Within DFT-PBEsol, a tin substitutional on silicon (SnSi) in low cristobalite (silicon dioxide) (site fraction 1/8) is found to have an average nearest-neighbor distance at the 4-coordinate dopant site of 1.930 Å and a volume change per atom of 4.274 %.
Within DFT (LDA), As substituting for O (next to 2 Al, 1 Cu and 1 In) in Cu2InAlO4 (space group P2/m) (25% As) is found to have an average nearest-neighbor distance at the 4-coordinate dopant site of 2.404 Å and a volume change per atom of 24.38 %.
A nitrogen substitutional on carbon (NC) in tetragonal ordered Si1.5Ge0.5C (space group I-4m2, tetragonal) (N doping level: 25%) was studied in DFT-PBEsol, where its average nearest-neighbor distance at the 4-coordinate dopant site equals 1.871 Å and its volume change per atom equals 7.157 %.
Within DFT-PBEsol, a gallium substitutional on germanium (GaGe) (site 1 of 3) in monoclinic GeSi2 (space group Cm, monoclinic) (Ga doping level: 25%) (remark: doubtful) is found to have an average nearest-neighbor distance at the 4-coordinate dopant site of 2.402 Å.